Crystal, Symmetry, Case, Functional, Remark, Result
Si, Fd-3m, "ordered alloy with B on 1 of 8 Si sites, neutral Si7B cell of symmetry P-43m, in tension along [111], other stresses relaxed", r2SCAN, on a k-mesh that may miss the band edges, "calculated E_g at a tensile strain of 12.5% (highest filled to lowest empty state, 0 if the impurity supplies carriers) 0.00 eV; calculated E_g at a tensile strain of 15% (highest filled to lowest empty state, 0 if the impurity supplies carriers) 0.00 eV; calculated E_g at a tensile strain of 17.5% (highest filled to lowest empty state, 0 if the impurity supplies carriers) 0.00 eV; calculated E_g at a tensile strain of 18.2% (highest filled to lowest empty state, 0 if the impurity supplies carriers) 0.00 eV; calculated E_g at a tensile strain of 18.8% (highest filled to lowest empty state, 0 if the impurity supplies carriers) 0.00 eV; calculated E_g at a tensile strain of 19.4% (highest filled to lowest empty state, 0 if the impurity supplies carriers) 0.00 eV"
AlN, #186, "ordered alloy with B on 1 of 6 Al sites, wurtzite, charge-neutral Al5BN6 supercell, space group P31m, (10-10)[-12-10] shear, other stress components relaxed", r2SCAN, on a k-mesh that may miss the band edges, calculated HOMO–LUMO gap under 17.5% shear strain (zero if the impurity introduces free carriers) 4.60 eV; calculated HOMO–LUMO gap under 19.2% shear strain (zero if the impurity introduces free carriers) 4.45 eV; calculated HOMO–LUMO gap under 20.1% shear strain (zero if the impurity introduces free carriers) 4.38 eV